compound, symmetry, case, functional, remark, result
RuO2, P42/mnm, "neutral O vacancy, 24-atom cell, Ru-rich", MACE-MPA-0 (machine-learned potential), -, defect formation energy 1.67 eV
SnGe3Si2N8, Pm, "neutral Si interstitial, 28-atom cell", LDA, -, largest shift of a host atom 0.950 Å
HfZrN, Pmn2₁, -, PET-OMat-S (machine-learned potential), doubtful: the cell is unstable against strain in DFT, shear modulus (Hill average) 87.15 GPa; Young's modulus (Hill average) 224.3 GPa; Poisson's ratio (Hill average) 0.287; longitudinal speed of sound in a polycrystal 5.425 km/s; transverse speed of sound in a polycrystal 2.966 km/s; elastic Debye temperature 392.0 K
Hf₃CN₂(10-10) surface, P-3m1, d_slab = 8.4 Å, PBE, -, surface energy 2.66 J/m²